Within PBEsol, tetragonal CeCoFeGe2 (I-4m2) (+1% biaxial strain in the (001) plane) is found to have an energy relative to the unstrained cell of 2.319 meV/atom and a mean in-plane stress, positive in tension of 2.556 GPa. Within PET-MAD-S 1.6 (machine-learned potential), hexagonal Al2Cu7Ga2 (P-6m2) (+2% uniaxial strain along [1-100]) is found to have an energy relative to the unstrained cell of 2.632 meV/atom and a uniaxial stress, positive in tension of 3.195 GPa. Within PBEsol, trigonal ordered Hg0.5Zn0.5Se (P3m1) (+1.6% biaxial strain in the (10-10) plane) is found to have an energy relative to the unstrained cell of 3.322 meV/atom and a mean in-plane stress, positive in tension of 1.359 GPa. Within r²SCAN, Ga2AlP3 (I-4m2) (-1.6% biaxial strain in the (001) plane) is found to have an energy relative to the unstrained cell of 5.089 meV/atom and a mean in-plane stress, positive in tension of -2.461 GPa. Sn3Ge5 (Cm) (+4.5% shear strain between [010] and [100]) was studied in PET-OMat-S (machine-learned potential), where its energy relative to the unstrained cell equals 4.139 meV/atom and its shear stress equals 1.045 GPa. orthorhombic Pb2ZrTiO6 (lead zirconate titanate 50/50) (Amm2) (+4.5% biaxial strain in the (001) plane, other dimensions held) was studied in MACE-MPA-0 (machine-learned potential), where its energy relative to the unstrained cell equals 48.75 meV/atom and its mean in-plane stress, positive in tension equals 10.89 GPa. GeSi2O6 (C2) (-3% uniaxial strain along [100], other dimensions held) was studied in PET-MAD-S 1.6 (machine-learned potential), where its energy relative to the unstrained cell equals 2.741 meV/atom and its uniaxial stress, positive in tension equals -2.276 GPa. β-indium(II) selenide (+1.6% biaxial strain in the (0001) plane) was studied in MACE-MPA-0+D3(BJ) (machine-learned potential), where its energy relative to the unstrained cell equals 3.979 meV/atom and its mean in-plane stress, positive in tension equals 1.263 GPa. trigonal Hg3SSeTe (P3m1) (+0.8% biaxial strain in the (0001) plane) was studied in PET-OMat-S (machine-learned potential), where its energy relative to the unstrained cell equals 0.821 meV/atom and its mean in-plane stress, positive in tension equals 0.542 GPa. Within CHGNet 0.3.0+D3(BJ) (machine-learned potential), orthorhombic HfO4Sn (Cmmm) (+2.4% biaxial strain in the (001) plane, other dimensions held) is found to have an energy relative to the unstrained cell of 15.66 meV/atom and a mean in-plane stress, positive in tension of 7.947 GPa. Within PBE, chalcopyrite AgAlSe2 (I-42d) (+1.5% biaxial strain in the (110) plane) is found to have an energy relative to the unstrained cell of 2.930 meV/atom and a mean in-plane stress, positive in tension of 1.246 GPa. A nanosheet of GeP (germanium monophosphide) (+2.4% biaxial strain in its plane) was studied in PBEsol, where its energy relative to the unstrained cell equals 10.79 meV/atom and its mean in-plane stress, positive in tension equals 2.164 N/m.